Computed values

* bare W(110) as against amorphous SiO₂ with 4.1 × 10¹⁴ OH/cm², initial uptake of Hf(NO3)4 with no inhibitor, precursor partial pressure 10 Pa: transition-state theory on optB88-vdW//r2SCAN+rVV10 (no better than guessing on published processes) (remark: r2SCAN+rVV10 missed its lab check on sticking probabilities; first steps on ideal surfaces, not a film's selectivity; one patch of a glass that a learned potential made; the slab has a lower form; this approach missed its lab check on selectivity; uptake on W(110) may be too high) log10 of the uptake rate ratio of W(110) to SiO₂ at 250 °C 2.4, log10 of the uptake rate ratio of W(110) to SiO₂ at 350 °C 3.0